When Si₅Ge [P2₁] is calculated with r²SCAN, the mean distance from Ge to its 4 nearest neighbours is 2.415 Å and the mean distance from Si to its 4 nearest neighbours is 2.390 Å. We ran PET-OMat-S (machine-learned potential) on InAl₂NAs₂ [Cm] and found that its elastic Debye temperature is 356.4 K.